First-principles data

vapor-phase SiH2 insertion into a bond of SiH3CH3 producing CH3SiH2SiH3
functional: CCSD(T)//ωB97X-D3(BJ)
remark: the same calculation in ωB97M-V missed its lab check on activation energies
ΔH‡ (298 K, singlet path, vs. separated reactants): -48.9 kJ/mol

gas-phase reaction GeCl3(NHEt) → GeCl3(NH2) + C2H4
functional: ωB97M-V//PBE0-D3(BJ)
remark: not checked against measurements
ΔH‡ (298 K), one step: 301.2 kJ/mol
one-step free-energy barrier, ΔG‡, at T = 298 K and p = 1 bar: 299 kJ/mol
one-step free-energy barrier, ΔG‡, at T = 500 K and p = 1 bar: 298 kJ/mol
one-step free-energy barrier, ΔG‡, at T = 700 K and p = 1 bar: 296 kJ/mol

gas-phase reaction Si(OCH3)3(CH2CH2CH3) + Si(CH3)(OSiH3)3 → Si(CH3)(OCH3)2(CH2CH2CH3) + Si(OCH3)(OSiH3)3, second reactant: a molecular model of a methyl; surface modeled: a low-k organosilicate
functional: PW6B95-D3(BJ)//ωB97X-D3(BJ)
remark: not checked against measurements
ΔH‡ (298 K, singlet path, vs. separated reactants): 190.9 kJ/mol

bimolecular gas-phase exchange IrF6 + AlCl3 → IrClF5 + AlCl2F
functional: PW6B95-D3(BJ)//ωB97X-D3(BJ)
remark: not checked against measurements; strong spin-orbit coupling is left out
enthalpy change from separated reactants to the quartet-path TS at 298 K: 14.4 kJ/mol

gas-phase reaction GeCl3(NEt2) → GeHCl3 + EtN=CHMe
functional: ωB97M(2)//PBE0-D3(BJ)
remark: not checked against measurements
ΔH‡ (298 K), one step: 278.8 kJ/mol

protolytic elimination of HF from BF3 + HCl to form BClF2 in the gas phase
functional: r2SCAN-D4//ωB97X-D3(BJ)
remark: the same calculation in ωB97M-V missed its lab check on activation energies
ΔH‡ (298 K, singlet path, vs. separated reactants): 93.2 kJ/mol

gas-phase reaction SiCl4 + H2S → SiCl3(SH) + HCl
functional: PBE0-D3(BJ)
remark: not checked against measurements; the barrier from the reactants' complex may be much higher
ΔH^‡ at 298 K for one step, referenced to isolated reactants: 137.9 kJ/mol
ΔS_act at 298 K, 1 bar (one step, reactants at infinite separation): -134 J/(mol K)

gas-phase reaction B(NEt2)3 + NH3 → B(NH2)(NEt2)2 + HNEt2
functional: ωB97M(2)//PBE0-D3(BJ)
remark: not checked against measurements; the barrier from the reactants' complex may be much higher
ΔH^‡ at 298 K for one step, referenced to isolated reactants: 123.7 kJ/mol

gas-phase oxidative-addition pathway from Co(CH2CHCH2)(CO)2 + H2O to CoH(CH2CHCH2)(OH)(CO)2
functional: PBE0-D3(BJ)//ωB97X-D3(BJ)
remark: the same calculation in ωB97M-V missed its lab check on activation energies
ΔH‡ (298 K, singlet path, vs. separated reactants): 154.6 kJ/mol

gas-phase reaction Hf(MeCp)2Me(OMe) + NH3 → Hf(MeCp)2Me(NH2) + MeOH
functional: ωB97M-V
remark: not checked against measurements; the barrier from the reactants' complex may be much higher
ΔH^‡ at 298 K for one step, referenced to isolated reactants: 74.3 kJ/mol
Gibbs free energy of activation at 298 K and 1 bar (one step, relative to separated reactants): 127 kJ/mol
Gibbs free energy of activation at 500 K and 1 bar (one step, relative to separated reactants): 163 kJ/mol
Gibbs free energy of activation at 700 K and 1 bar (one step, relative to separated reactants): 198 kJ/mol
ΔS_act at 298 K, 1 bar (one step, reactants at infinite separation): -177 J/(mol K)

the gas-phase reaction BiBr3 + H2O → BiBr2(OH) + HBr
functional: ωB97M-V
remark: not checked against measurements; the saddle lies below the separated products; the barrier from the reactants' complex may be much higher
ΔH^‡ at 298 K for one step, referenced to isolated reactants: 54.6 kJ/mol
Gibbs free energy of activation at 298 K and 1 bar (one step, relative to separated reactants): 96 kJ/mol
Gibbs free energy of activation at 500 K and 1 bar (one step, relative to separated reactants): 125 kJ/mol
Gibbs free energy of activation at 700 K and 1 bar (one step, relative to separated reactants): 153 kJ/mol
ΔS_act at 298 K, 1 bar (one step, reactants at infinite separation): -137 J/(mol K)

gas-phase protolysis Rh(C2H4)2Cp + CH3OH → Rh(C2H4)2(CH3O) + CpH
functional: PBE0-D3(BJ)//ωB97X-D3(BJ)
remark: the same calculation in ωB97M-V missed its lab check on activation energies; the saddle lies below the separated products
ΔH‡ (298 K, singlet path, vs. separated reactants): 118.4 kJ/mol

gas-phase reaction B(NEtMe)3 + H2S → B(NEtMe)2(SH) + HNEtMe
functional: r2SCAN-D4//PBE0-D3(BJ)
remark: not checked against measurements; the barrier from the reactants' complex may be much higher
ΔH^‡ at 298 K for one step, referenced to isolated reactants: 68.0 kJ/mol

the gas-phase protolysis Si(CH3)3(N(CH3)2) + HI → SiI(CH3)2(N(CH3)2) + CH4
functional: PBE0-D3(BJ)//ωB97X-D3(BJ)
remark: the same calculation in ωB97M-V missed its lab check on activation energies
ΔH‡ (298 K, singlet path, vs. separated reactants): 88.9 kJ/mol

gas-phase reaction MoOF4 + Si(OCH3)(OSiH3)3 → MoO(OSi(OSiH3)3)F3 + CH3F, second reactant: a molecular model of a methoxy group; surface modeled: silica
functional: PBE0-D3(BJ)//ωB97X-D3(BJ)
remark: not checked against measurements
ΔH‡ (298 K, singlet path, vs. separated reactants): 194.7 kJ/mol

bimolecular gas-phase exchange SiH2Cl2 + Al(CH3)3 → SiHCl2CH3 + AlH(CH3)2
functional: ωB97M-V//ωB97X-D3(BJ)
remark: not checked against measurements
ΔH‡ (298 K, singlet path, vs. separated reactants): 63.4 kJ/mol

gas-phase reaction Hf(NMe2)4 → HfH(NMe2)3 + MeN=CH2
functional: CCSD(T)//PBE0-D3(BJ)
remark: not checked against measurements; the saddle lies below the separated products
ΔH‡ (298 K), one step: 173.1 kJ/mol

gas-phase reaction SbF3 + H2O → SbF2(OH) + HF
functional: CCSD(T)//PBE0-D3(BJ)
remark: not checked against measurements; the barrier from the reactants' complex may be much higher
ΔH^‡ at 298 K for one step, referenced to isolated reactants: 31.6 kJ/mol

gas-phase reaction Rh(EtCp)(chd) + NH3 → Rh(NH2)(chd) + EtCpH, chd: 1,3-cyclohexadiene
functional: r2SCAN-D4//PBE0-D3(BJ)
remark: not checked against measurements; the saddle lies below the separated products; the barrier from the reactants' complex may be much higher
ΔH^‡ at 298 K for one step, referenced to isolated reactants: 139.0 kJ/mol

the gas-phase reaction HfCpCl3 + SiH(OSiH3)3 → Hf(Si(OSiH3)3)CpCl2 + HCl, second reactant: a molecular model of a hydride; surface modeled: silica
functional: PW6B95-D3(BJ)//ωB97X-D3(BJ)
remark: not checked against measurements; the saddle lies below the separated products; another of the model's groups binds in the highest saddle, which may lie too low
ΔH‡ (298 K, singlet path, vs. separated reactants): 183.7 kJ/mol

protonolysis reaction NbCl5 + CH3CH(CH3)OH → Nb(CH3CH(CH3)O)Cl4 + HCl in the gas phase
functional: r2SCAN-D4//ωB97X-D3(BJ)
remark: the same calculation in ωB97M-V missed its lab check on activation energies
ΔH‡ (298 K, singlet path, vs. separated reactants): -23.1 kJ/mol

gas-phase reaction MoOCl4 + cyclo[CH2SiH2CH2SiH2] → MoO(CH2SiH2CH2SiH2Cl)Cl3, second reactant: a molecular model of a carbosilane ring of two Si; surface modeled: a low-k organosilicate
functional: ωB97M-V//ωB97X-D3(BJ) (ωB97X-V for some structures)
remark: not checked against measurements
ΔH‡ (298 K, singlet path, vs. separated reactants): 105.8 kJ/mol

gas-phase oxidative addition WCp2 + H2 → WH2Cp2
functional: PBE0-D3(BJ)//ωB97X-D3(BJ)
remark: the same calculation in ωB97M-V missed its lab check on activation energies; spin-contaminated; strong spin-orbit coupling is left out
ΔH‡ (298 K, singlet path, vs. separated reactants): 35.3 kJ/mol

the gas-phase reaction Sn(OEt)2 → SnH(OEt) + MeCHO
functional: ωB97M-V//PBE0-D3(BJ)
remark: not checked against measurements; the saddle lies below the separated products
ΔH‡ (298 K), one step: 123.6 kJ/mol
one-step free-energy barrier, ΔG‡, at T = 298 K and p = 1 bar: 125 kJ/mol
one-step free-energy barrier, ΔG‡, at T = 500 K and p = 1 bar: 125 kJ/mol
one-step free-energy barrier, ΔG‡, at T = 700 K and p = 1 bar: 124 kJ/mol